DFT results

According to vdW-DF-C09, Ir3Y2LaMg3(010) surface [Amm2, orthorhombic] (18.8 Å slab) (remark: doubtful: it includes the strain energy of another functional's geometry) has a surface energy of 1.7 J/m².
At the HSE12s+SOC level, PdZr2H2(100) surface [I4/mmm, tetragonal] (6.3 Å slab) (remark: doubtful: it includes the strain energy of another functional's geometry) shows a surface energy of 1.8 J/m².
According to vdW-DF, RuCaAsF(100) surface [P4/nmm, tetragonal] (8.1 Å slab) (remark: doubtful: it includes the strain energy of another functional's geometry) has a surface energy of 1.2 J/m².
According to SCAN+rVV10, the (010) surface of Ga5PAs3Sb [Imm2] (8.1 Å film) (remark: doubtful: it includes the strain energy of another functional's geometry) has a surface energy of 0.8 J/m².
According to r2SCAN+SOC, the (100) surface of ZrNi2Al5 [I4/mmm] (10.0 Å film) (remark: doubtful: it includes the strain energy of another functional's geometry) has a surface energy of 1.9 J/m².
At the PET-MAD-S 1.6 (machine-learned potential) level, NbTiSb(100) surface [I4mm, tetragonal] (5.3 Å slab) shows a surface energy of 1.9 J/m².
At the r²SCAN level, Cu2RhTi(100) surface [I4/mmm, tetragonal] (3.6 Å slab) shows a surface energy of 2.1 J/m².
At the PBEsol level, the (110) surface of TiNb2Cu [P4mm] (6.9 Å film) shows a surface energy of 2.2 J/m².